Computed values

Ru(acac)2(CO)2* → Ru(CH3C(O)CHC(CH2)O)(acac)(CO)2* + H* on Ru(10-15) with 5.9 NH nm⁻² preadsorbed, 1.69 nm² cell, acac: acetylacetonate / optB88-vdW//rev-vdW-DF2 (remark: the same calculation in rev-vdW-DF2 missed its lab check on clean surfaces' barriers; the search may have missed a lower arrangement of the layer; it binds differently on the clean surface) / energy of the transition state less that on the clean surface, both relative to the gas: 1.47 eV